Computed values

We ran DFT-r2SCAN on PdCu2Be3 (space group P-3m1) and found that its E_form is -0.2 eV atom⁻¹.